Calculated properties

Cr3Si (Fm-3m) by revTPSS (remark: doubtful) → ΔH_f -0.23 eV atom⁻¹; vs observed: Cr3Si (Pm-3n): formation enthalpy = -30 kcal/mol (298 K)
hexagonal F1 Sc1 Se1 (P63mc) by HSE06 hybrid DFT → ΔH_f -2.75 eV atom⁻¹
Ga5Te6 (C2/m) by r2SCAN meta-GGA → ΔH_f -0.23 eV atom⁻¹
tetragonal Cd3 Pd18 Ta2 Zn1 (I4mm) by HSE06 hybrid DFT → ΔH_f -0.53 eV atom⁻¹
monoclinic Al2 As8 Bi1 In8 Sb1 (Pm) by DFT (PBEsol) → ΔH_f -0.16 eV atom⁻¹
CdSiH6 (R-3) by PET-MAD-S 1.6 (machine-learned potential) → ΔH_f 0.19 eV atom⁻¹
tetragonal Ge3 Mg4 N8 Si1 (P-4) by PET-OMAD-S (machine-learned potential) → ΔH_f -0.83 eV atom⁻¹
hexagonal Co13 Ti3 (P-6m2) by DFT (PBEsol) → ΔH_f -0.19 eV atom⁻¹
In4N3P (Cc) by WC (remark: doubtful: it includes the strain energy of another functional's geometry) → ΔH_f -0.07 eV atom⁻¹
Mo2Rh3 (I4/mmm) by DFT (PBEsol) → ΔH_f 0.07 eV atom⁻¹
CdMg5S5Se (P3m1) by DFT-LDA (remark: doubtful: it includes the strain energy of another functional's geometry) → ΔH_f -1.32 eV atom⁻¹
tetragonal Ca3 Pb1 Se4 (I4/mmm) by DFT (PBEsol) → ΔH_f -1.65 eV atom⁻¹
trigonal Al4 Ga3 In1 Se8 (P3m1) by rev-vdW-DF2 → ΔH_f -0.64 eV atom⁻¹
orthorhombic Co1 Cu1 Ni1 W1 (Pmmm) by RPA@r2SCAN (remark: doubtful: it includes the strain energy of another functional's geometry) → ΔH_f 0.32 eV atom⁻¹
tetragonal In1 Lu4 Pd5 (P4/mmm) by r2SCAN-L (remark: doubtful: it includes the strain energy of another functional's geometry) → ΔH_f -0.81 eV atom⁻¹
SrZn3Ga (I4mm) by r2SCAN meta-GGA → ΔH_f -0.33 eV atom⁻¹